Computed values

formula & symmetry & theory & result & experiment \\
\hline
InK$_3$P$_2$ & Ibam & r²SCAN & density 2.58 g/cm³; energy above competing phases -23 meV/atom; cohesive energy 2.49 eV/atom & density = 2.58 g/cm³ (orthorhombic, X-ray density) \\
CdOHCl & P6$_3$mc & r2SCAN+rVV10 & density 4.65 g/cm³; energy above competing phases -36 meV/atom; cohesive energy 3.29 eV/atom & - \\
Ti4NbBi4 & I4/m & r²SCAN & density 8.84 g/cm³; energy above competing phases -24 meV/atom; cohesive energy 4.06 eV/atom; states at Fermi level 0.66 per eV per atom & - \\
SnCuAgTe$_3$ & P2$_1$/m & r2SCAN+rVV10 & density 7.15 g/cm³; energy above competing phases 84 meV/atom; cohesive energy 3.13 eV/atom; states at Fermi level 0.46 per eV per atom & - \\
Ir$_2$Ti$_2$Sm & I4/mmm & r²SCAN & density 10.78 g/cm³; energy above competing phases -62 meV/atom; states at Fermi level 0.98 per eV per atom & - \\
Fe$_4$MnB$_2$P & I4/mcm & r²SCAN & density 7.05 g/cm³; energy above competing phases 38 meV/atom; cohesive energy 5.03 eV/atom; states at Fermi level 0.58 per eV per atom & - \\
Ca$_3$NBr$_3$ & P2$_1$/m & r²SCAN & density 3.56 g/cm³; energy above competing phases 27 meV/atom; cohesive energy 4.05 eV/atom & - \\
ZnCu$_2$GeTe$_2$S$_2$ & C2 & r2SCAN+rVV10 & density 5.46 g/cm³; energy above competing phases 56 meV/atom; cohesive energy 3.48 eV/atom & - \\